{"compound": "indium(III) chloride", "space_group": "C2/m", "method": "HSE06 hybrid DFT", "computed E_g (direct) [eV]": 4.97}